First-principles data

At the r2SCAN+rVV10 level, a surface Mo atom (bonded to 10 Mo, and to Cl of the adsorbate; level with the adsorbate-free surface's top heavy atom; one of 3 alike) beside intact adsorbed WOCl4 on bare Mo(110) (coverage 0.89 per nm²) (remark: partly dissociated, with a bond stretched by over 18%; at best metastable, as a reacted form is lower) shows a minimum Mo–Mo bond length of 2.64 angstrom, a longest Mo–Mo bond length of 3.17 angstrom and a d(Mo–Cl_ads) of 2.56 angstrom.